Simulation summary

cubic copper (#225), (111) cleavage through a layer of substitutional Bi on Cu sites, 1 Bi per 4 primitive in-plane unit cells (planar density 4.52 × 10¹⁴ cm⁻²), electrically neutral cell, fracture plane between layers initially 2.06 Å apart | DFT-r2SCAN (remark: not checked against measurements; the guests by themselves already part the crystal) | change in rigid work of separation per Bi atom relative to the pure crystal: -2.99 eV | peak tensile stress in unrelaxed cleavage: 6.41 GPa | change in peak cohesive stress (σ_max − σ_max,pure)/σ_max,pure: -71.2 %
I atom transfer from adsorbed SiClI2 to the Si-terminated CoSi2(111) surface, leaving SiClI* | r2SCAN+rVV10//rev-vdW-DF2 (remark: not checked against measurements) | reaction energy with each species adsorbed separately: -0.59 eV
reaction Ta((CH3)3CN)(N(CH3)2)(NH3)* → Ta((CH3)3CN)(HN(CH3)2)(NH2)* on N-terminated ε-TaN(10-11) | harmonic transition-state theory on rev-vdW-DF2 (remark: this method missed its lab check on barriers) | lg(k_fwd/s⁻¹) at 200 °C: -1.5 | lg(k_fwd/s⁻¹) at 300 °C: 1.1 | lg(k_fwd/s⁻¹) at 400 °C: 2.8 | log10 kr (s⁻¹) for the reverse reaction at 300 °C: 0.0
missing oxygen atom in the amorphous Ga2O3 network, realization no. 2 of the 180-atom cell, electron chemical potential at the CBM, atomic reference ½O2 | DD-PBE0 (remark: a learned potential made the glass; not checked against measurements) | formation energy of the most stable site plus percolation barrier for migration, charge +2: 6.38 eV
HCN on Si-terminated NbSi2(10-12) | rev-vdW-DF2 (remark: this method missed its lab check on binding energies) | ΔG_ads (harmonic approximation, 200 °C, 10 Pa): -0.87 eV | ΔG_ads (harmonic approximation, 300 °C, 10 Pa): -0.60 eV | ΔG_ads (harmonic approximation, 400 °C, 10 Pa): -0.34 eV
monoclinic IGZO (#10), defect pair of O-site N and an In monovacancy, Ga and Zn ordered in rows, charge +4, C1 symmetry, local vibrational mode: the 3rd highest of 5, mainly a stretch of O-N | DFT-r2SCAN (remark: its lab check passed, but had no case like this; the structure may be metastable in r2SCAN) | wave number within the harmonic approximation: 1027 cm-1 | harmonic LVM frequency (defect nitrogen as ¹⁵N instead of ¹⁴N): 1021 cm-1
reaction Ni(CH2CHCH2)2(g) + SiH3CH3(g) → NiSi(s) + 7/2 C2H2(g) + 9/2 H2(g) | ωB97M(2) with measured sublimation enthalpies and rev-vdW-DF2's formation energy of the solid (remark: the same calculation in ωB97M-V missed its lab check) | change in enthalpy on reaction, ΔH, at 298 K: 7.08 eV
CH3C(CH2)CH3* dissociation to CH3C(CH)CH3* + H* on the (110) face of the γ phase of TiAl, Al-terminated | rev-vdW-DF2 (remark: this method missed its lab check) | ETS − EIS, with the adsorbed reactant as initial state: 0.77 eV | apparent activation barrier, referenced to the gas-phase reactant: 0.25 eV
hydroxylated monoclinic HfO2(-111), with 2.3 terminal OH and 2.3 bridging OH per nm², surface O atom (bonded to Hf, and to Hf of the adsorbate; level with the adsorbate-free surface's top heavy atom) beside the adsorbed product of the step O-H* + O-Hf(OMe)3* → (O)2Hf(OMe)2* + MeOH (earlier: Hf(OMe)4 monomer binds at O-H and loses OMe as MeOH), coverage 0.76 per nm² | r2SCAN on r2SCAN+rVV10 geometries (remark: the product may have lower forms) | atoms-in-molecules (AIM) charge on O in the ground state: -1.22 e | net Bader charge of the core-ionized oxygen atom, core-hole charge included: -0.73 e
the reaction CNH2* → CNH* + H* on Ru(0001) | rev-vdW-DF2 | d(N–H) at the transition state for the bond being cleaved: 1.50 Å | abs(ν_imag) at the TS, rigid slab: 1265 cm-1 | transition-state net Bader charge of the adsorbate: -0.50 e | change in forward activation energy on including zero-point energy: -0.23 eV
isolated slab of 5 cation layers cleaved from bulk α-Al2O3 (corundum, R-3c) along the (0001) plane, bare slab, Miller indices for a 4.8 × 4.8 × 13.0 Å cell | PBEsol on r2SCAN+rVV10 geometries (remark: not checked against measurements) | E_surf (mean of both faces): 1.86 J/m2 | energy relative to the bulk α (corundum, R-3c) phase: 453.1 meV per cation | abs(E_vac(top face) − E_vac(bottom face)): 0.01 eV
zinc-blende Ge0.5Si0.5 (#216), Si-site Al, ordered approximant, net defect charge -1 e, e-ph scattering omitted | PBEsol (partly with r2SCAN force constants) + T-matrix and Boltzmann transport (remark: the same calculation in r2SCAN missed its lab check on dopants that give free carriers; the change in the bonds probably reaches beyond the atoms calculated; the real, disordered material conducts heat much less well) | defect density threshold for 10% suppression of κph at T = 300 K: 2.7e+19 per cm³ | defect density threshold for 50% suppression of κph at T = 300 K: 4.6e+20 per cm³
otherwise hydrogen-terminated Si(110) surface, reaction PCl3(g) → PCl2* + Cl* (dissociative adsorption) at two bonded surface atoms (bare Si and bare Si), lateral cell area of 1.25 nm² | r2SCAN+rVV10 (remark: not checked against measurements) | energy of adsorption before reaction, with negative values for bound states: -0.67 eV | energy of the product relative to the separated reactants: -3.08 eV
amorphous In-Zn mixed oxide with a molar In-to-Zn ratio of 2:1, O atom (bonded to 4 In; 3.44 Å from the defect) at an O vacancy holding one H (charge +1; as H on metal; the missing O was bonded to 3 In; nearest metals In at 1.8 Å, In at 2.1 Å, In at 3.5 Å, In at 3.6 Å and In at 3.6 Å) | LAK on r2SCAN geometries (remark: such values missed their lab check; a learned potential made the glass; includes a lasting rearrangement of the glass) | ¹⁷O NMR quadrupolar coupling parameter C_Q: -2.22 MHz
SiH2Cl2 adsorbed on the clean Rh(111) surface, coverage 1.01 per nm², reacted: split into SiCl2 (on Rh) and 2 × H (on Rh), 2 Si-H bonds opened | r2SCAN+rVV10 (remark: this method missed its lab check) | reactive adsorption energy from the gas (negative if exothermic): -3.51 eV
pristine NiAl(110), O atom (bonded to H and C, and to Al of the surface) of intact adsorbed iPrOH, surface concentration Γ = 1.08 nm⁻² | RPBE ΔSCF on r2SCAN+rVV10 geometries (remark: not checked against measurements) | core-level O 1s binding-energy shift (relative to O bonded to H and C in gaseous iPrOH, after adding the adsorbate-free surface's work function): -0.25 eV
splitting of the silicon model compound Si(OH)3-SiH3 at the Si-Si bond by HF in water, no further explicit waters, etchant at 1 mol/L, direct path with no adduct | PBE0-D3(BJ)/SMD//B3LYP-D4 (remark: this method missed its lab check) | effective activation Gibbs energy at 25 °C (maximum rise above the lowest preceding minimum, reactants included): 159.6 kJ mol⁻¹ | log10 of the pseudo-first-order Eyring rate constant per bond in s⁻¹ at 25 °C and 1 mol/L etchant: -15.2
alpha-quartz germania, F at an interstitial site, lowest-energy structure on the migration pathway | DFT-PBEsol (remark: a rival form or path lies close; not checked against measurements) | lowest principal value of the defect elastic dipole, q = -1, Fermi energy at the valence-band maximum (expansion positive): 0.4 eV | second-largest principal value of the elastic dipole tensor Pij at q = -1 with the Fermi level at the valence band edge (positive sign for expansion): 4.0 eV | highest elastic dipole principal value for the defect with charge -1, Fermi level at the top of the valence band (expansion positive): 4.7 eV
samarium-doped Hf0.5Zr0.5O2 in the polar Pca2_1 phase, Sm on 6.25% of cation sites with compensating V_O on 1.56% of O sites, stress-free, one Hf15Zr15Sm2O63 SQS, monodomain, 1 = long axis, 3 = polarization direction with fluorite as the nonpolar reference | DFT-r2SCAN (remark: not checked against measurements) | 33 component of the piezoelectric strain tensor d: -2.0 pm/V | 31 component of the piezoelectric strain tensor d: -3.2 pm/V | 32 component of the piezoelectric strain tensor d: -2.6 pm/V | 15 component of the piezoelectric strain tensor d: -3.7 pm/V | 24 component of the piezoelectric strain tensor d: 7.5 pm/V | effective piezoelectric coefficient d33,f of a clamped film along c: -3.80 pm/V
Ir(111), with a quarter layer of O in fcc hollows (2×2), F atom (bonded to Si; one of 2 alike) of intact adsorbed SiF2, coverage 0.98 per nm² | r2SCAN on r2SCAN+rVV10 geometries (remark: a bond of the surface opens) | atoms-in-molecules (AIM) charge on F in the ground state: -0.83 e | net Bader charge of the core-ionized fluorine atom, core-hole charge included: -0.04 e | increase in the adsorbate's Bader electron population with the core hole (an overestimate of the charge transfer): 0.62 | spread of the F 1s initial-state shifts across like atoms (highest minus lowest): 0.08 eV
removal of one hydrogen atom from an isolated SiH(NSi2H6) molecule to leave Si(NSi2H6) | ωB97M-V//ωB97X-D3(BJ) (remark: not checked against measurements) | bond dissociation energy (BDE) at 0 K: 3.25 eV
adlayer of acac on the Al/Rh-terminated RhAl(110) surface, 1.77 nm² cell, acac: acetylacetonate | optB88-vdW//rev-vdW-DF2 (remark: not checked against measurements) | adlayer formation energy per adsorbate at 0.6 nm⁻², from CH4(g), H2O(g) and H2(g): 3.94 eV | adlayer formation energy per adsorbate at 1.1 nm⁻², from CH4(g), H2O(g) and H2(g): 3.87 eV | adlayer formation energy per adsorbate at 1.7 nm⁻², from CH4(g), H2O(g) and H2(g): 3.80 eV | adlayer formation energy per adsorbate at 2.3 nm⁻², from CH4(g), H2O(g) and H2(g): 3.84 eV | adlayer formation energy per adsorbate at 2.8 nm⁻², from CH4(g), H2O(g) and H2(g): 3.85 eV | adlayer formation energy per adsorbate at 3.4 nm⁻², from CH4(g), H2O(g) and H2(g): 3.96 eV
gaseous SiH2(OiPr), name: dihydrido(isopropoxo)silicon | binary-encounter-Bethe (BEB) theory on Hartree-Fock orbitals with an ωB97M-V threshold (remark: not checked against measurements) | total electron-impact ionization cross section Q_ion(50 eV): 12.2 Å² | total electron-impact ionization cross section Q_ion(70 eV): 13.0 Å² | total electron-impact ionization cross section Q_ion(100 eV): 12.7 Å² | total electron-impact ionization cross section Q_ion(200 eV): 10.1 Å² | total electron-impact ionization cross section Q_ion(500 eV): 5.89 Å² | total electron-impact ionization cross section Q_ion(1000 eV): 3.57 Å²
a Si dangling bond (backed by two Si and one O) with P in place of the Si near the interface of La-doped HfO2/SiO2 on Si(001), 0.4 Å into the Si from interface 4, the lower (001) face of Si against SiO2 | DFT-HSE06 (remark: one site in one model; one charge is only metastable; this method missed its lab check) | energy of the 0/-2 charge transition level above the valence-band maximum of silicon: 2.04 eV
Ti/TiC(100) (single adatom, bare surface) | r2SCAN+rVV10 (remark: this method missed its lab check on barriers) | minimum activation energy for surface diffusion by hopping: 0.446 eV
gas-phase dissociative electron attachment e⁻ + Sn(tBu)(NMe2) → Sn(tBu) + NMe2⁻ | B2GP-PLYP-D3(BJ)//ωB97X-D3(BJ) (remark: not checked against measurements) | 0 K thermochemical threshold energy: 2.26 eV
beta-silicon nitride (#176), defect pair of Si-site B and Si-site C, charge 0, C1 symmetry, local vibrational mode: the 2nd highest of 5 | PBEsol at r2SCAN's lattice (remark: may lie within the host's longitudinal optical band) | wave number within the harmonic approximation: 1162 cm-1
clean monoclinic ZrO2(-111) slab, O atom (bonded to C, and to Zr of the surface) of intact adsorbed HCOOH, surface concentration Γ = 0.75 nm⁻² | HSE06 ΔSCF on r2SCAN+rVV10 geometries (remark: its lab check passed, but had no case like this; at best metastable, as a reacted form is lower) | O 1s XPS binding energy referred to the vacuum level of the surface before adsorption and calibrated to a single measured peak: 536.42 eV | ΔBE(O 1s) vs. the substrate peak: 1.24 eV
*Ir(CH2CHCH2)2 → *Ir(CH2CHCH2)(CH2CHCH) + *H on the Al/Ir-terminated IrAl(110) facet | harmonic transition-state theory on rev-vdW-DF2 (remark: this method missed its lab check on barriers; a bond is so stretched that an adsorbate may be little more than its pieces) | lg(k_fwd/s⁻¹) at 200 °C: 12.6 | lg(k_fwd/s⁻¹) at 300 °C: 12.6 | lg(k_fwd/s⁻¹) at 400 °C: 12.6
acetic acid adsorbed on bare C54-TiSi2(001), molecularly adsorbed at 0.64 per nm² | r2SCAN+rVV10 (remark: not checked against measurements; the thin slab distorts; the surface is metastable, as it has a lower form) | electronic adsorption energy ΔE_ads, exothermic negative: -2.24 eV
aqueous cleavage of the Si-C bond of Si(OH)3-CH2SiH3 (a cluster model of SiC or SiCO) by HF with H3O⁺, 3 further explicit waters, etchant at 1 mol/L, its parts already together, dissociative path | ωB97M-V/SMD//B3LYP-D4 (remark: this method missed its lab check; no saddle was found, so a constrained structure stands in for it) | ΔE(TS2, Si–C cleavage) relative to separated reactants: 98.5 kJ mol⁻¹ | electronic energy of the third transition state relative to the separated reactants (Si-F forms and 2 H transfers): 59.0 kJ/mol
gaseous ZnMe(SiMe3)⁺, doublet, cation of: methyl(trimethylsilyl)zinc | ωB97X-D3(BJ) | r(Zn-C) (center to ligand): 1.973 Å | Zn–Si distance: 2.581 Å | angle C-Zn-Si: 180 deg